First-principles data

With r²SCAN, we obtain for Ta5Ni [Cmmm] a volume per atom of 16.8 Å³/atom.